r²SCAN gives ScAgGe in P-62m a states at the Fermi level per eV per atom of its element (Sc 3d) of 0.33, a states at the Fermi level per eV per atom of its element (Ag 4d) of 0.016, a states at the Fermi level per eV per atom of its element (Ge 4s) of 0.002 and a states at the Fermi level per eV per atom of its element (Ge 4p) of 0.066. r²SCAN gives RhCu2Zn in I-4m2 a width of hyperbolic range of 0.00 eV and a mean interband ε2 from 800 to 2500 nm of 23. r2SCAN+rVV10 predicts that La6SbAs3Te2 in C2/m has an elastic constant (C44) of 67.6 GPa, an elastic constant (C55) of 31.5 GPa, an elastic constant (C66) of 26.8 GPa, an elastic constant (C15) of 19.0 GPa, an elastic constant (C25) of -10.8 GPa and an elastic constant (C35) of -8.6 GPa. r²SCAN predicts that Sc3Rh4 in R-3 has a permittivity at 633 nm (ε1) of -5.3 and a permittivity at 633 nm (ε2) of 17. r²SCAN predicts that ordered SrIn0.5Ga0.5 in P21/m has a resistivity times mean free path along worst axis of 472 ×10⁻¹⁶ Ω m² and a spin polarisation of current of 10 %. r2SCAN shifted to the HSE06 gap with spin–orbit coupling gives PaHTeSe in R3m a refractive index at long wavelengths of 3.20, an electronic permittivity of 10.2, a refractive index at 589 nm of 4.51, a birefringence at long wavelengths of 0.291, a birefringence at 589 nm of 1.015 and an onset of direct absorption at 1 per μm of 1.77 eV. r²SCAN predicts that NiZnSi in P4/nmm has a unscreened plasma energy of free electrons of 6.58 eV, a least unscreened plasma energy over polarisations of 6.33 eV, a lowest plasmon of 17.42 eV, a plasmonic quality −ε1/ε2 at 633 nm of 0.37, a sunlight absorbed by an opaque piece of 36 % and a daylight through a 10 nm film of 35 %. r2SCAN+rVV10 predicts that C8H8F4I2N2 in P21/c has a quadrupole coupling size (I) of 2067 MHz and a highest NQR line (I) of 620 MHz. r²SCAN predicts that Ir2NiGa in P4/mmm has an absorption of a small sphere in water (400 to 700 nm) of 12 μm²/μm³ and an absorption of a small sphere in water (700 to 1350 nm) of 3.9 μm²/μm³. r²SCAN predicts that KAuIn3 in I4mm has a wavelength (dip in reflectance) of 480 nm and a reflectance (dip in reflectance) of 51 %. HSE predicts that Cs2H4TeO6 in C2/c has a calculated least direct gap of 4.79 eV, a calculated band gap with spin-orbit coupling of 4.79 eV and a calculated least direct gap with spin-orbit coupling of 4.79 eV. r2SCAN+rVV10 predicts that Na4Cd3Se5 in Pnma has a mean electron effective mass of 0.18 electron masses. r²SCAN predicts that Ca3AuIn3Si2 in P-62m has a permittivity at 633 nm (ε1) of 11 and a permittivity at 633 nm (ε2) of 30. r2SCAN+rVV10 predicts that Sr2Eu2Sb2O in I4/mmm has a sizes of spin moments (with spin-orbit coupling, Eu) of 6.61 μB and a net spin moment (with spin-orbit coupling) of 13.96 μB per formula unit. r2SCAN+rVV10 predicts that C7H3BrFNO3 in P21 has an elastic constant (C46) of -1.1 GPa. r²SCAN gives NiCu2Zn3 in P4/mmm a net magnetic moment of 0.02 μB per atom. r2SCAN+U gives Sr2Fe2F10·H2O in Cmce a formation energy of -2.96 eV per atom. r2SCAN+rVV10 shifted to the HSE06 gap predicts that Cs2Au2SnS4 in Fddd has a refractive index at 589 nm (along a) of 2.44, a refractive index at 589 nm (along b) of 2.31 and a refractive index at 589 nm (along c) of 2.35. r2SCAN shifted to the HSE06 gap predicts that Cs2NaCoH6 in P-3m1 has an onset of direct absorption at 1 per μm of 4.44 eV, a calculated onset above band gap of 0.23 eV, an onset of direct absorption at 10 per μm of 5.96 eV, a direct absorption at 589 nm of 0.00 per μm and an efficiency of an ideal solar cell 0.5 μm thick by direct absorption of 0.0 %. r²SCAN predicts that Li2BaMg2Ge2 in R-3m has a mean Bader charge (Li) of 0.85 e, a mean Bader charge (Ba) of 1.23 e, a mean Bader charge (Mg) of 1.46 e and a mean Bader charge (Ge) of -2.92 e. r²SCAN predicts that Hf2FeRh in P4/mmm has an electrons per atom (filled shells, Hf 5d) of 3.0, a band centre from the Fermi level (filled shells, Hf 5d) of -2.78 eV, an electrons per atom (filled shells, Fe 3d) of 6.9, a band centre from the Fermi level (filled shells, Fe 3d) of -1.81 eV, an electrons per atom (filled shells, Rh 4d) of 8.3 and a band centre from the Fermi level (filled shells, Rh 4d) of -3.40 eV. HSE predicts that KV2(PO4)3 in Cc has a sizes of the largest moments within atomic spheres (V) of 0.80 μB. r2SCAN+rVV10 gives C12H21F2NO3S in P21 a field gradient Vzz (N) of -10.5 ×10²¹ V/m², a field gradient's asymmetry (N) of 0.26, a quadrupole coupling size (N) of 5.21 MHz, a highest NQR line (N) of 4.24 MHz, a field gradient Vzz (S) of -20.2 ×10²¹ V/m² and a field gradient's asymmetry (S) of 0.49. r²SCAN predicts that Sc2AuAl3 in R-3m has a net magnetic moment of 0.09 μB per atom.